Calculated properties

We ran RPBE//rev-vdW-DF2 on the dissociation of adsorbed Si2Cl6 into adsorbed SiCl2SiCl3 and Cl on PF3-precovered Ni/Si-terminated NiSi(111) (2.6 PF3/nm²) (1.16 nm² surface supercell) (remark: the saddle is mainly another motion than the bond's breaking; the reactant is unbound in this method, so this means little) and found that its activation energy from the adsorbed reactant is 1.44 eV. We ran rev-vdW-DF2 on the reaction Ru(CH3)Cp(CO)2* → Ru(CH3)(CO)2* + (Cp)* on Ru(0001) precovered with 1.9 (Cp) per nm² (1.59 nm² surface supercell) (remark: this method missed its lab check on clean surfaces' barriers; only an estimate, as no saddle converged) and found that its activation energy from the adsorbed reactant is 0.58 eV and its apparent activation energy relative to the gas-phase reactant is -2.28 eV. We ran optB88-vdW//rev-vdW-DF2 on CH3OH* → CH2OH* + H* on the Al-terminated Ni2Al3(10-11) surface (remark: the same calculation in rev-vdW-DF2 missed its lab check) and found that its activation energy from the adsorbed reactant is 1.43 eV and its apparent activation energy relative to the gas-phase reactant is 0.47 eV. We ran r²SCAN+rVV10//rev-vdW-DF2 on the reaction CH2C(O)CC(CH)O* → CH2C(O)CCO* + CH* on Ir(211) precovered with 3.7 O per nm² (1.09 nm² cell) (remark: the same calculation in rev-vdW-DF2 missed its lab check on clean surfaces' barriers) and found that its activation energy from the adsorbed reactant is 1.60 eV, its reverse reaction barrier with respect to separately adsorbed products is 1.45 eV and its transition-state energy relative to that on the clean surface, both referenced to the gas phase is 1.39 eV.